crystal & method & remark & Au monovacancy formation energy [eV] & self-interstitial formation energy E$_{f}$^SIA of Au [eV] \\
\hline
Au self-diffusion in bulk fcc Au & RPBE & the same calculation in r2SCAN missed its lab check & 0.30 & 2.76 \\